Computed values

Calculations on Ag4Zn(100) (C2/m) (9.5 Å thick film) with PBEsol yield a surface energy of 1.23 J/m².
With r²SCAN, we obtain for a neutral Cu vacancy (7-fold site) in Ca3Cu7Zn2 (C2/m) (36-atom cell, from the pure elements) a formation energy of 0.92 eV.